Calculated properties

formula  theory  log10 of the holes per cm³  log10 of the solubility per cm³  supersaturation [eV]
Al-doped 4H-SiC (10^20.15 cm⁻³) grown at 2175 °C with an anion share of 1  VASP (PBEsol)  19.66  20.68  -0.540